DFT results

With r2SCAN, we obtain for SrNi$_2$Ir [Pmmn] a width of the photon-energy range with hyperbolic dispersion of 0.00 eV and a mean imaginary part of the interband dielectric function from 800 to 2500 nm of 34.
Calculations on SrCoRuAs$_2$ [I$\bar{4}$m2] with r2SCAN yield a n(Co 3d) per atom summed over filled states of 8.0, a mean energy of the filled cobalt 3d states measured from the Fermi level of -1.75 eV, a n(Ru 4d) per atom summed over filled states of 7.4, a mean energy of the filled ruthenium 4d states measured from the Fermi level of -2.97 eV, a n(As 4s) per atom summed over filled states of 1.7 and a mean energy of the filled arsenic 4s states measured from the Fermi level of -12.03 eV.
With r2SCAN, we obtain for LaCeCd$_2$As$_2$O$_2$ [P4mm] a formation energy from the elements of -1.97 eV per atom.
Calculations on Hf2RuZn [P4/mmm] with r2SCAN yield a mean Bader basin volume V$_{Bader}$ of Hf of 14.3 Å^3, a mean Bader basin volume V$_{Bader}$ of Ru of 23.3 Å^3 and a mean Bader basin volume V$_{Bader}$ of Zn of 17.5 Å^3.
With r2SCAN, we obtain for smithsonite (ZnCO3) [R-3c] a mean Bader basin volume V$_{Bader}$ of Zn of 8.7 Å^3, a mean Bader basin volume V$_{Bader}$ of C of 2.8 Å^3 and a mean Bader basin volume V$_{Bader}$ of O of 11.7 Å^3.
With r2SCAN, we obtain for Cr$_3$Rh$_3$S$_8$ [P$\bar{1}$] a net magnetic moment μ of 0.00 Bohr magnetons per atom.
Calculations on KAg$_3$F$_6$ [Cmmm] with HSE06 yield a computed E$_g$ (one spin channel) of 1.73 eV.
Calculations on C$_{11}$H$_{10}$N$_2$O$_2$S$_2$ [P$\bar{1}$] with r2SCAN+rVV10 yield a single-crystal elastic constant C45 of 3.6 GPa, a single-crystal elastic constant C46 of -1.3 GPa and a single-crystal elastic constant C56 of -3.1 GPa.
Calculations on Ba2Zn3Ga4Al [P-4m2] with r2SCAN yield a formation energy from the elements of -0.40 eV per atom.
With r2SCAN, we obtain for TiRuRhPt [Pmmm] an Im ε$_{inter}$ at ħω = 0.5 eV of 49, an Im ε$_{inter}$ at ħω = 0.75 eV of 27, an Im ε$_{inter}$ at ħω = 1 eV of 30, an Im ε$_{inter}$ at ħω = 1.25 eV of 40, an Im ε$_{inter}$ at ħω = 1.5 eV of 39 and an Im ε$_{inter}$ at ħω = 2 eV of 47.
Calculations on LaPdZn [P-62m] with r2SCAN yield a n(La 5d) per atom summed over filled states of 2.4, a mean energy of the filled lanthanum 5d states measured from the Fermi level of -2.22 eV, a n(La 4f) per atom summed over filled states of 0.2, a mean energy of the filled lanthanum 4f states measured from the Fermi level of -1.98 eV, a n(Pd 4d) per atom summed over filled states of 9.3 and a mean energy of the filled palladium 4d states measured from the Fermi level of -3.42 eV.
Calculations on SrYRh2In4 [Amm2] with r2SCAN yield a mean Bader basin volume V$_{Bader}$ of Sr of 18.3 Å^3, a mean Bader basin volume V$_{Bader}$ of Y of 17.5 Å^3, a mean Bader basin volume V$_{Bader}$ of Rh of 24.0 Å^3 and a mean Bader basin volume V$_{Bader}$ of In of 24.3 Å^3.
With r2SCAN+rVV10, we obtain for GaI3 [P21/c] a n(Ga 4s) per atom summed over filled states of 1.1, an occupied Ga 4s band centre relative to the VBM of -6.80 eV, a n(Ga 4p) per atom summed over filled states of 1.8, a n(I 5p) per atom summed over filled states of 5.1 and an occupied I 5p band centre relative to the VBM of -1.53 eV.
Calculations on Pd$_{15}$Bi$_4$Sb [P4/mmm] with r2SCAN yield a Pd–Pd nearest-neighbor distance of 2.81 Å, a NN Pd–Sb separation of 2.81 Å and a NN Pd–Bi separation of 2.89 Å.
With r2SCAN, we obtain for Sr$_4$Hf$_3$O$_{10}$ [Cmce] an average Sr Bader charge of 1.61 e, an average Hf Bader charge of 2.67 e and an average O Bader charge of -1.45 e.
Calculations on Sr$_3$Ag [Cmcm] with r2SCAN yield a NN Sr–Ag separation of 3.28 Å.